First-principles data

When Tl₃CdNi₂F₉ (P-3m1) is calculated with r2SCAN+U, the sizes of spin moments (with spin-orbit coupling, Ni) is 1.74 μB.

When SrMnSb₂ (P4/nmm) is calculated with r2SCAN+rVV10, the states at Fermi level with spin-orbit coupling is 0.16 per eV per atom.

We ran hybrid DFT (HSE06) on Sr₂HfIrO₆ (Fm-3m) and found that its sizes of the largest moments within atomic spheres (Ir) is 0.51 μB.

When SrMgGe₂O₆ (C2/c) is calculated with hybrid DFT (HSE06), the calculated least direct gap is 5.23 eV and the calculated band gap with spin-orbit coupling is 5.21 eV.

We ran DFT (r2SCAN) on CaScPt₂ (P4/mmm) and found that its mean Bader basin volume (Ca) is 12.9 Å³, its mean Bader basin volume (Sc) is 9.9 Å³ and its mean Bader basin volume (Pt) is 27.2 Å³.

We ran DFT (r2SCAN) on SrLaTcN4 (P21/m) and found that its electron density of states mass is 2.5 m_e, its effective density of conduction states at 300 K is 9.8e+19 per cm³, its distance to the next conduction band is 0.34 eV, its hole mass is 7.0 m_e, its hole density of states mass is 7.9 m_e and its effective density of valence states at 300 K is 5.6e+20 per cm³.

We ran r2SCAN+SOC on Rb₂NaCrCl₆ (Fm-3m) and found that its orbital moments (spins along c, Cr) is -0.018 μB and its orbital moments (spins along a, Cr) is -0.018 μB.

When Tb5Au2Bi (I4/mcm) is calculated with DFT (r2SCAN), the absorption of a small sphere in water (400 to 700 nm) is 22 μm²/μm³ and the absorption of a small sphere in water (700 to 1350 nm) is 6.5 μm²/μm³.